First-principles data

hexagonal ZnCdSSe in P6$_3$mc, hexagonal (ε$_{biax}$ = +2% in the (10$\bar{1}$0) plane) was studied in Stillinger-Weber (force field), where its strain energy per atom equals 7.867 meV/atom and its average in-plane stress (tensile positive) equals 2.599 GPa.
BN in F-43m (-2% biaxial strain in the (111) plane) was studied in PET-OMat-S (machine-learned potential), where its strain energy per atom equals 15.59 meV/atom and its average in-plane stress (tensile positive) equals -21.85 GPa.